First-principles data

orthorhombic BaMn2Te3 (Cmcm)
functional: r²SCAN
magnetization M: 0.00 μB per atom

orthorhombic RbFe2F6 (Imma)
functional: r2SCAN+rVV10
magnetization M: 0.01 μB per atom

PtIrF8 (P2)
functional: r²SCAN
magnetization M: 0.10 μB per atom

CrVO5 (Pnma)
functional: r2SCAN+rVV10
magnetization M: 0.14 μB per atom

tetragonal CaCoGe (P4/nmm)
functional: r²SCAN
magnetization M: 0.00 μB per atom

orthorhombic VN2Cl2 (Immm)
functional: r2SCAN+rVV10
magnetization M: 0.00 μB per atom

orthorhombic ScPtAl2 (Cmcm)
functional: r²SCAN
magnetization M: 0.00 μB per atom

Mn4N3 (P4/mmm)
functional: r²SCAN
magnetization M: 0.08 μB per atom

tetragonal LiOH (P4/nmm)
functional: r2SCAN+D4
magnetization M: 0.00 μB per atom

cubic double perovskite Cs2BiInBr6
functional: vdW-DF-cx
magnetization M: 0.00 μB per atom

monoclinic Cu2MnFeS4 (Pm)
functional: r²SCAN
magnetization M: 0.00 μB per atom

tetragonal NaFe2As2 (I4/mmm)
functional: r²SCAN
magnetization M: 0.00 μB per atom

Bi2PtO2S2 (Cmcm)
functional: r2SCAN+D4
magnetization M: 0.00 μB per atom

tetragonal TiCrSi (P4/nmm)
functional: r²SCAN
magnetization M: 0.00 μB per atom

rhombohedral Li4Pb (R-3m)
functional: r²SCAN
magnetization M: 0.00 μB per atom

trigonal La2IrO6 (P-3)
functional: r²SCAN
magnetization M: 0.00 μB per atom